First-principles data

Calculations on the Os-Ga compound OsGa2 (Fddd, No. 70) with r²SCAN yield a theoretical smallest direct gap of 1.067 eV.
Calculations on palladium chromium selenide (PdCrSe4) (P2/m, No. 10) (AFM, alternating (100) planes) with mBEEF yield a density of states within about 0.4 eV of the Fermi level of 0.385 states/eV per atom and a largest spin moment on one atom of 3.043 μB.
With r2SCAN+SOC, we obtain for In12C2P3N (P1, No. 1) (+2.4% biaxial strain parallel to (001)) a density of states within about 0.4 eV of the Fermi level of 0.248 states/eV per atom.
Calculations on CaPb2B6O12 (R-3, No. 148) (-1.5% biaxial strain parallel to (0001)) with rev-vdW-DF2 yield a hole mass (harmonic mean over directions) of 1.584 m_e, an energy relative to the unstrained cell of 3.491 meV/atom and a mean in-plane stress, positive in tension of -2.903 GPa.